First-principles data

gaseous Sn(acac), name: (acetylacetonato)tin
functional: ωB97M-V//ωB97X-D3(BJ)
change in the cation's energy on relaxing from the neutral's geometry: -0.20 eV

gaseous Ga(O2CH)2, name: bis(formato)gallium
functional: ωB97M-V//ωB97X-D3(BJ)
change in the cation's energy on relaxing from the neutral's geometry: -1.62 eV
change in the anion's energy on relaxing from the neutral's geometry (the anion is rearranged): -1.06 eV

gaseous AuMe, name: methylgold
functional: ωB97M-V//ωB97X-D3(BJ)
change in the cation's energy on relaxing from the neutral's geometry: -0.06 eV
change in the anion's energy on relaxing from the neutral's geometry: -0.06 eV

gaseous HfCl3(Me-amd), name: trichloro(N,N'-dimethylacetamidinato)hafnium
functional: ωB97M-V//ωB97X-D3(BJ)
change in the cation's energy on relaxing from the neutral's geometry: -0.36 eV
change in the anion's energy on relaxing from the neutral's geometry: -0.39 eV

gaseous Ti(NMe2)3, name: tris(dimethylamido)titanium
functional: ωB97M-V//ωB97X-D3(BJ)
change in the cation's energy on relaxing from the neutral's geometry: -0.33 eV

gaseous Si(NH2)(NMe2), name: amido(dimethylamido)silicon
functional: ωB97M-V//ωB97X-D3(BJ)
change in the cation's energy on relaxing from the neutral's geometry: -0.57 eV

gaseous IrHF2, name: difluorohydridoiridium
functional: ωB97M-V//ωB97X-D3(BJ)
change in the cation's energy on relaxing from the neutral's geometry: -0.07 eV
change in the anion's energy on relaxing from the neutral's geometry: -0.33 eV

gaseous YBr3, name: yttrium tribromide
functional: ωB97M-V//ωB97X-D3(BJ)
change in the cation's energy on relaxing from the neutral's geometry: -0.86 eV
change in the anion's energy on relaxing from the neutral's geometry: -0.13 eV